Calculated properties

## La3GaO6 (Cmc21), ion: Cu, by: interstitial, directions: 3
r2SCAN (on a learned potential's structures, which DFT didn't relax again where its forces were small, with any size correction from that potential's own relaxations) results
activation barrier for interstitial copper migration in three dimensions: 0.62 eV